Calculated properties

We ran SevenNet-l3i5+D3(BJ) (machine-learned potential) on the point defect Vac_Zn (q = 0) in ZnAl2Se4 [I-4, No. 82] (35-atom host supercell, chemical potentials taken from the elemental phases) and found that its E_f is 2.58 eV.
When the point defect Vac_Ge (q = 0) (site 4 of 5) in Sn6Ge5Si [P1, No. 1] (24-atom host supercell, chemical potentials taken from the elemental phases) is calculated with DFT-r2SCAN, the E_f is 2.54 eV.
When the point defect Al_Ag (q = 0) in AgAlO2 [P63/mmc, No. 194] (32-atom host supercell, chemical potentials taken from the elemental phases) is calculated with DFT-PBEsol, the E_f is -1.02 eV.
When the point defect Vac_Tl (q = 0) in Cu2TlTe2 [I4/mmm, No. 139] (25-atom host supercell, chemical potentials taken from the elemental phases) is calculated with SevenNet-0 (machine-learned potential), the E_f is 0.50 eV.
When the point defect Vac_As (q = 0) (5-fold site) in TaAs2 [C2/m, No. 12] (arsenic-rich, 36 atoms/cell) is calculated with PET-MAD-S 1.6 (machine-learned potential), the E_f is 2.87 eV.
We ran LAK on the point defect Vac_Ge (q = 0) in rutile GeO2 [P42/mnm, No. 136] (oxygen-rich, 24 atoms/cell) (remark: doubtful: it includes the strain energy of another functional's geometry) and found that its E_f is 6.55 eV.
When the point defect Se_Nb (q = 0) in a sheet of NbSSe (36-atom host supercell, chemical potentials taken from the elemental phases) is calculated with DFT-PBEsol, the E_f is 3.88 eV.
When a neutral C vacancy (6-fold site) in rhombohedral Al4C3 [R-3m] (under +1.5% of biaxial strain in the (0001) plane, 49-atom cell, Al-rich) is calculated with DFT-r2SCAN (remark: doubtful: it includes the strain energy of another functional's geometry), the E_f is 2.49 eV.
When the point defect As_Ga (q = 0) (site 2 of 5) in ordered Ga0.625Al0.375As [P3m1, No. 156] (48-atom host supercell, chemical potentials taken from the elemental phases) is calculated with SevenNet-l3i5 (machine-learned potential), the E_f is 1.09 eV.
We ran DFT-PBEsol on a neutral Mg-on-Zn antisite in MgZnO2 [P-4m2] (32-atom cell, from the pure elements) and found that its E_f is -2.35 eV.
When a neutral Ce vacancy in Ce2LaO3 [P-3m1] (24-atom cell, from the pure elements) is calculated with r²SCAN+D3(BJ)-ATM (remark: doubtful: it includes the strain energy of another functional's geometry), the E_f is 1.88 eV.
We ran DFT-PBE on the point defect Vac_Al (q = 0) in ordered In0.5Al0.5Sb [P-4m2, No. 115] (32-atom host supercell, chemical potentials taken from the elemental phases) (remark: doubtful: it includes the strain energy of another functional's geometry) and found that its E_f is 1.44 eV.
We ran PET-MAD-S 1.6 (machine-learned potential) on a neutral In-on-Y antisite in YScInN3 [P3m1] (24-atom cell, from the pure elements) and found that its E_f is 4.03 eV.
When the point defect Vac_Cd (q = 0) in Mg2CdZnO4 [P3m1, No. 156] (32-atom host supercell, chemical potentials taken from the elemental phases) is calculated with PW91 (remark: doubtful: it includes the strain energy of another functional's geometry), the E_f is 4.50 eV.
We ran MS2 on the point defect Ge_i (q = 0) in ordered Ge0.0625Si0.9375 [Cm, No. 8] (silicon-rich, 48 atoms/cell) (remark: doubtful: it includes the strain energy of another functional's geometry) and found that its E_f is 1.09 eV.
When the point defect Ru_i (q = 0) in RuBr3 [P63/mcm, No. 193] (biaxially strained by +1.2% in the (0001) plane, supercell of 24 atoms, bromine-rich) is calculated with r²SCAN+rVV10 (remark: doubtful: it includes the strain energy of another functional's geometry), the E_f is 3.59 eV.
We ran AM05 on the point defect Vac_Zr (q = 0) in ordered Zr0.25Ti0.75N [Pm-3m, No. 221] (32-atom host supercell, chemical potentials taken from the elemental phases) (remark: doubtful: it includes the strain energy of another functional's geometry) and found that its E_f is 4.03 eV.
When a neutral Ge vacancy in NbGe2 [P3212] (27-atom cell, Ge-rich) is calculated with PET-MAD-S 1.6 (machine-learned potential), the E_f is 1.11 eV.
When a neutral Rb-on-K antisite in KRb2Au3Sb2 [R-3m] (32-atom cell, from the pure elements) is calculated with PET-OMat-S (machine-learned potential), the E_f is -0.10 eV.
We ran PET-OMat-S (machine-learned potential) on the point defect H_i (q = 0) in B2 RuAl (ruthenium-rich, 32 atoms/cell) and found that its E_f is 0.28 eV.
When the point defect Vac_La (q = 0) in LaMnSi2 [Cmcm, No. 63] (32-atom host supercell, chemical potentials taken from the elemental phases) is calculated with DFT-PBEsol, the E_f is 4.62 eV.
We ran r²SCAN+D3(BJ)-ATM+SOC on the point defect Si_C (q = 0) in Si2CGe [P-4m2, No. 115] (32-atom host supercell, chemical potentials taken from the elemental phases) (remark: doubtful: it includes the strain energy of another functional's geometry) and found that its E_f is -0.45 eV.
When a neutral Al vacancy in Cu3In2AlO6 [P-3m1] (48-atom cell, from the pure elements) is calculated with DFT-PBEsol, the E_f is 8.42 eV.
When the point defect Vac_O (q = 0) (4-fold site) in InGaAl2O6 [R3, No. 146] (40-atom host supercell, chemical potentials taken from the elemental phases) is calculated with DFT-PBE, the E_f is 4.40 eV.